DFT results

Within r2SCAN+rVV10, the band of the antisymmetric Hf-O stretch of O bonded to four Hf (one mode per cell) at the reacting site after the step HfCl3* → HfCl2* + Cl* (earlier: HfCl4 dissociates at its bond to Cl) on clean (-111) facet of m-HfO<sub>2</sub> (1.3 nm² surface cell) (remark: the product may have lower forms) is found to have an average bond length for the stretching mode of 2.104 Å and an interatomic force constant along the bond axis, from the Cartesian Hessian of 7.5 eV/Å².